Computed values

Q: What does scalar-relativistic LDA give for a free pair of neutral lithium and molybdenum atoms (lowest state found, referenced to the free atoms) (remark: not checked against measurements)?
A: The E_int at R = 1.4 Å is 4.713 eV, the E_int at R = 1.5 Å is 3.499 eV, the E_int at R = 1.6 Å is 2.496 eV, the E_int at R = 1.8 Å is 0.811 eV, the E_int at R = 2 Å is -0.293 eV and the E_int at R = 2.2 Å is -0.914 eV.

Task: estimate the r2SCAN+rVV10 result for a C atom (bonded to H and 2 N; C-N 1.32 to 1.34 Å) of intact adsorbed 1,2,4-triazole on clean TiN(100) (adsorbed at an areal density of 0.86/nm²).
Answer: carbon–hydrogen bond length 1.08 Å and height above the topmost non-hydrogen atom of the adsorbate-free surface 4.1 Å

Task: estimate the PBEsol + Boltzmann transport with a constant mean free path result for Cu₄Se₃Tl (P4/mmm) (at the r2SCAN equilibrium geometry) (remark: not checked against measurements).
Answer: transverse ordinary magnetoresistance Δρ/ρ0 (three-axis mean, B × mean free path = 100 T·nm) 1.6 %, transverse ordinary magnetoresistance Δρ/ρ0 (three-axis mean, B × mean free path = 1000 T·nm) 61 %, longitudinal orbital MR ratio [ρ(B) − ρ(0)]/ρ(0) at Bℓ = 100 T nm, three-axis mean 0.78 % and longitudinal orbital MR ratio [ρ(B) − ρ(0)]/ρ(0) at Bℓ = 1000 T nm, three-axis mean 24 %

Task: estimate the ωB97M(2)//PBE0-D3(BJ) result for the gas-phase reaction ZnEt2(CO) → ZnEt2 + CO (remark: not checked against measurements; a ligand is only loosely held).
Answer: DH_298 (bond dissociation enthalpy) 5.5 kJ/mol